| Crystal | System | Functional | Remark | E_form [eV] |
|---|---|---|---|---|
| L12 scandium trialuminide | neutral aluminum vacancy, 32-atom supercell, Sc-rich conditions | rev-vdW-DF2 | doubtful: it includes the strain energy of another functional's geometry | 0.83 |